Simulation summary

CdHg₂Zn₂Te₅ (R3m) / r2SCAN meta-GGA / density ρ: 6.534 g/cm³ / mean nearest-neighbour distance: 2.728 Å / a-axis lattice constant: 4.509 Å / c lattice constant: 55.52 Å / mean distance between the cadmium site and the 4 closest atoms: 2.810 Å
Li12Sb3As (Pm-3m) / DFT (PBEsol) / density ρ: 3.326 g/cm³ / mean nearest-neighbour distance: 2.729 Å / a-axis lattice constant: 6.394 Å / average nearest-neighbor distance around Sb (CN = 8): 2.796 Å / average nearest-neighbor distance around As (CN = 8): 2.689 Å
Hf₂PtPd (Cmmm) / r2SCAN meta-GGA / density ρ: 15.16 g/cm³ / mean nearest-neighbour distance: 2.861 Å / a-axis lattice constant: 6.566 Å / lattice parameter b: 6.567 Å / c lattice constant: 3.345 Å / mean distance between the hafnium site and the 12 closest atoms: 3.002 Å
NbV₂CN₂ (Amm2) / r2SCAN meta-GGA / density ρ: 6.816 g/cm³ / mean nearest-neighbour distance: 2.117 Å / a-axis lattice constant: 2.729 Å / lattice parameter b: 2.849 Å / c lattice constant: 14.71 Å / mean distance between the vanadium site and the 6 closest atoms: 2.117 Å
In₅NSb₄ (I4̄) / r2SCAN meta-GGA / density ρ: 5.956 g/cm³ / mean nearest-neighbour distance: 2.510 Å / a-axis lattice constant: 9.801 Å / c lattice constant: 6.241 Å / mean distance between the nitrogen site and the 4 closest atoms: 2.209 Å
RbTaOI2Br2 (C2) / r2SCAN+D3(BJ) / density ρ: 5.319 g/cm³ / mean nearest-neighbour distance: 2.536 Å / a-axis lattice constant: 13.93 Å / lattice parameter b: 3.957 Å / c lattice constant: 8.283 Å / β (conventional cell): 107.9 °
BiTe2 (C2/m) / r2SCAN+D3(BJ) / density ρ: 7.314 g/cm³ / mean nearest-neighbour distance: 2.866 Å / a-axis lattice constant: 18.34 Å / lattice parameter b: 4.426 Å / c lattice constant: 13.22 Å / β (conventional cell): 128.2 °
KNaH₄N₂ (Pm) / r2SCAN meta-GGA / density ρ: 1.601 g/cm³ / mean nearest-neighbour distance: 1.396 Å / a-axis lattice constant: 4.630 Å / lattice parameter b: 3.623 Å / c lattice constant: 5.910 Å / β (conventional cell): 99.88 °